Calculated properties

Formula & Symmetry & System & Functional & Remark & Result \\
\hline
amorphous indium gallium zinc oxide with an atomic ratio of In:Ga:Zn = 2:1:2 & - & In atom (bonded to 5 O at 2.06 to 2.28 Å), defect-free, quenched sample 4 & r2SCAN & such values missed their lab check, which had only other elements; a learned potential made the glass & ¹¹⁵In C_Q 243 MHz; electric field gradient asymmetry parameter 0.63 \\
α-cristobalite SiO2(101) with 4.9 single silanols per nm² & - & etch step (*O)2Si(OH)2 + H2O(g) + NH3(g) → (*O)Si(OH)3 + *OH + NH3(g) (H2O breaking the Si-O back bond, with NH3 as the proton's relay; once the site has reacted with 1 H2O), 1.63 nm² cell & HSE06-D3(BJ)//r2SCAN+rVV10 & not checked against measurements; a better way to the gas may need less & E_des of the gaseous product 0.74 eV \\
monoclinic ZrO₂ & P2₁/c & nearest-neighbor Hᵢ–Fᵢ pair, charge -1, spin 1/2, about C1 symmetry, nucleus: Zr with 7 O at 2.11 to 2.30 Å and 1 H at 2.43 Å, with the most spin & PBEsol on HSE06 geometries & hardly checked against measurements for such a metal; this charge is never the stable one; the orbital term is left out, and may be large; the isotropic part lacks core polarization & ⁹¹Zr dipolar hyperfine term T (A∥ = a_iso + 2T) -8.46 MHz \\
bulk SnO₂ (P42/mnm) in which Zr substitutes for 4.17 mol% of the Sn (dopant density 1.1×10²¹ cm⁻³) & - & periodic array of neutral dopants, at the undoped r2SCAN lattice, no spin-orbit coupling & HSE06 on r2SCAN geometries & not checked against measurements & shift of the valence band maximum on doping, referenced to the host atomic cores 0.003 eV; spectral weight retained by the valence band edge 100 %; Zr character at the top of the valence band 0.0 %; CBM shift upon doping, with host-core alignment 0.187 eV; spectral weight retained by the conduction band edge 94 %; proportion of the CBM wavefunction residing on Zr 0.5 % \\
bare TiN(100) & - & reaction Hf(NMe2)4 → C8H23HfN4* + H* (by C-H scission, with the H going to the surface's N; Hf(NMe2)4 = tetrakis(dimethylamido)hafnium), 1.16 nm² cell, gas at 10 Pa & transition-state theory on rev-vdW-DF2//r2SCAN+rVV10 & this method missed its lab check on sticking probabilities; crowded by its periodic images; the product can fall back, so it assumes a further step that takes 1 s; with estimated vibrations & log10(net TOF / s⁻¹) at 150 °C, without competing reactions -13.8; log10(net TOF / s⁻¹) at 250 °C, without competing reactions -11.5; log10(net TOF / s⁻¹) at 350 °C, without competing reactions -10.2; log10(net TOF / s⁻¹) at 450 °C, without competing reactions -11.5 \\
intermediate of the gas-phase ligand exchange MoCp(CO)2(NO) + AlH3 → MoH(CO)2(NO) + AlH2Cp & - & singlet, with both the old and the new bonds & PBE0-D3(BJ)//ωB97X-D3(BJ) & not checked against measurements & relative enthalpy ΔH at 298 K (isolated reactants taken as zero) -43.5 kJ mol⁻¹ \\
clean surface of InGaZnO₄ in the amorphous phase & - & Cl atom (in Cl2HSi; bonded to Si, and to Zn of the surface) of reacted SiHCl3 (split into Cl2HSi (on O and Zn) and Cl (on Ga)), coverage 0.86 per nm² & r2SCAN on r2SCAN+rVV10 geometries & one small patch, and a learned potential made the glass; other products may be lower & ground-state q_Bader(Cl) -0.72 e; q_Bader(Cl) with the core hole (hole charge included) 0.00 e; screening electrons gained by the adsorbate with the core hole (Bader count, which overstates charge transfer) 0.19 \\
clean Si(001)-(2×1) apart from the reaction site & - & reaction BH2* → BH* + H* (decomposition of an adsorbed fragment; the group's H moves to a surface Si atom that is three or more bonds from its site, and its B atom bonds to a surface Si atom that is two bonds from its site) at the two atoms of one dimer (Si-BH2 and Si-H), 2.36 nm² cell & r2SCAN+rVV10 & a bare dimer is flat rather than buckled in some state; a structure isn't fully relaxed; its electronic state is in doubt; the surface rearranged as it relaxed & TS distance between the H and Si atoms that become bonded 1.68 Å; TS distance between the B and Si atoms that become bonded 3.66 Å; TS bond length of the B–H bond that is cleaved 1.86 Å; lower bound on the size of the imaginary frequency along the reaction coordinate at the TS 1101 cm⁻¹ \\
Cu (111), bare & - & reaction Hf(NMe2)4 → C8H23HfN4* + H* (by C-H scission; Hf(NMe2)4 = tetrakis(dimethylamido)hafnium) at a full inhibitor layer of pivalic acid (bound by tBuCOOH → C5H9O2* + ½ H2; 3.4 per nm²), less one molecule per cell,, 1.48 nm² cell & rev-vdW-DF2//r2SCAN+rVV10 & not checked against measurements; the inhibitors move aside, over an unknown barrier & apparent barrier (transition state vs. separated reactants) 0.10 eV; activation energy Ea referenced to the adsorbed state 1.02 eV \\
Ta₃Ni₂Si & Fd3̄m & r2SCAN structure & r2SCAN+SOC & - & Sharvin conductance per unit area through the (001) plane 0.182 ×10¹⁵ S/m²; Sharvin conductance per unit area through the (110) plane 0.194 ×10¹⁵ S/m²; Sharvin conductance per unit area through the (111) plane 0.197 ×10¹⁵ S/m² \\
antipolar orthorhombic Pbca HfO₂ with an erbium cation fraction of 18.8% and a compensating oxygen-vacancy concentration of 4.69% of O sites & - & stress-free, one quasi-random Hf26Er6O61 cell & r2SCAN & not checked against measurements; a more distorted form of the stress-free antipolar phase is lower & pseudocubic short-axis length 5.079 Å; bpc (apc ≤ bpc ≤ cpc) 5.130 Å; longest pseudocubic lattice constant 5.248 Å \\
amorphous indium gallium zinc oxide with an atomic ratio of In:Ga:Zn = 3:1:1 & - & O atom (bonded to 3 Ga; 2.85 Å from the defect) at an O vacancy holding one H (charge +1; as H on metal; the missing O was bonded to 2 In and 2 Zn; nearest metals Zn at 1.8 Å, In at 2.2 Å, Zn at 2.6 Å, In at 3.1 Å and Ga at 3.1 Å) & LAK on r2SCAN geometries & such values missed their lab check; a learned potential made the glass & NQCC C_Q for ¹⁷O 5.63 MHz \\
the aqueous cleavage of the Sn-O bond of Sn(CH3)(OH)2-OSn(OH)2CH3 (a cluster model of a tin-oxo resist) by HCl & - & 3 further explicit waters, etchant at 1 mol/L, its parts already together, a path on which the metal first binds the new group & ωB97M-V/C-PCM//B3LYP-D4 & this method missed its lab check; includes the metal's uptake of water; the metal may hold too few waters; forms with a further bridge, which can be much lower, were left out & ΔG(separated reactants → reactant complex) at 25 °C -44.0 kJ mol⁻¹; activation free energy ΔG‡ from the isolated reactants to TS1 at 25 °C (H transfer with formation of the Sn-Cl bond) -8.8 kJ mol⁻¹; Gibbs free energy change from the separated reactants to the bond-intact intermediate bearing a new non-water ligand on the metal center at 25 °C -80.8 kJ mol⁻¹; ΔG(separated reactants → product complex) at 25 °C -65.1 kJ mol⁻¹ \\
CH₂C(O)CC(CH)O* on Ir(211) & - & - & rev-vdW-DF2 & - & net Bader charge of the adsorbate -0.83 e; change in work function due to adsorption of one adsorbate per 1.09 nm² 0.23 eV; highest-frequency harmonic mode of the adsorbate 3072 cm⁻¹ \\
CH₃NC(CH₃)NC* + O* → CH₂NC(CH₃)NC* + OH* step on the (111) surface of Ni & - & - & RPBE//rev-vdW-DF2 & - & reaction barrier referenced to the separately adsorbed reactants 1.32 eV \\
amorphous In-Zn-O with In:Zn = 1:1 & - & O atom (bonded to 3 In and 1 Zn; 3.92 Å from the defect) at an O vacancy holding two H (charge +2; as one H on metal and a hydroxyl; the missing O was bonded to 4 In; nearest metals In at 2.0 Å, In at 2.1 Å, In at 2.4 Å, In at 2.6 Å and In at 3.5 Å) & HSE06 on r2SCAN geometries & such values missed their lab check; a learned potential made the glass & NQCC C_Q for ¹⁷O -1.89 MHz \\
scission of surface-bound CH₃CCCCH₂ into surface-bound CH₃CC and CH₂C on the Al/Rh termination of RhAl(110) & - & - & optB88-vdW//rev-vdW-DF2 & not checked against measurements & reaction energy with each species adsorbed separately 0.25 eV \\
dissociative ionization of gas-phase CoF₂(OH) by electron impact to give CoF(OH)⁺ + F + 2e⁻ & - & - & ωB97M-V//ωB97X-D3(BJ) & not checked against measurements & thermochemical reaction threshold ΔE(0 K) 13.27 eV \\
gaseous Cu(OH) & - & name: hydroxocopper & ωB97M-V without VV10//ωB97X-D3(BJ) & - & magnitude of the dipole moment 4.15 D \\
monolayer H-MoTe2 on a polar monolayer of α-In2Se3-type Ga2S3 & - & 1×1 on 1×1 cells, the polar layer strained to fit, as the polar layer's dipole switches from away from H-MoTe2 to toward it & optB86b-vdW & not checked against measurements & total-energy change per area, ΔE_tot/A 1.76 meV/Å²; ESP step change (top-side vacuum minus bottom-side vacuum) 2.705 V; change in the valence band offset (H-MoTe2's edge minus the polar layer's) -1.256 eV; change in the conduction band offset (H-MoTe2's edge minus the polar layer's) -1.150 eV; change in the mean electrostatic potential at H-MoTe2's atoms relative to the polar layer's 1.233 V \\
β-Si₃N₄(0001), surface coverage 6.0 NH₂ nm⁻² and 6.0 NH nm⁻² & - & reaction N-Si(SiCl3)Cl2* + H → N-Si(SiCl3)Cl* + HCl (ligand's removal by a hydrogen atom; following N-H* + Si2Cl6 → N-Si(SiCl3)Cl2* + HCl; the grafted Si is bonded to one NH of the surface; SiCl3 = trichlorosilyl), 1.50 nm² cell & r2SCAN+rVV10 & - & TS distance between the H and Cl atoms that become bonded 1.51 Å; TS bond length of the Si–Cl bond that is cleaved 2.37 Å; lower bound on the size of the imaginary frequency along the reaction coordinate at the TS 343 cm⁻¹ \\
Si₂N₂O in non-crystalline form & - & one Ar atom, at one cell's bottleneck, in a ring of 5 Si, 4 N and 1 O atoms, centred 1.82 Å from the nearest atom of the undisturbed glass, closest contact Ar to O 2.37 Å & r2SCAN+rVV10 & a learned potential made the glass & length of the jump through the saddle point 6.3 Å; maximum net host-atom displacement Δr_max for the jump 0.2 Å; ΔE‡ for that one hop from the shallower to the deeper site (coarser settings) 4.33 eV; energy barrier for that single jump from its lower-energy side at coarser settings 5.48 eV \\
P replacing Si at the (114)[11̄0] STGB in C11b WSi₂ & - & one solute atom per 0.82 nm² & r2SCAN & not checked against measurements & E_seg,min (from a substitutional site in bulk WSi₂, negative if bound) -0.65 eV \\
free-standing (100) film of 2 cation layers cut from body-centred tetragonal (P42/mnm) GaN & - & indexed on a 5.5 × 5.5 × 3.2 Å cell, bare & one-shot HSE06 on r2SCAN+rVV10 orbitals and geometries & not checked against measurements; the k-mesh can miss a band edge & average bulk-based EA of the two surfaces 3.08 eV \\